DFT results

AlGaRh4Sc2 in P4/mmm was studied in rev-vdW-DF2, where its atomic volume equals 14.9 Å^3/atom.
Al5Ni2Hf in I4/mmm was studied in vdW-DF3-opt1, where its DOS within ~0.2 eV of EF equals 0.302 states/eV per atom.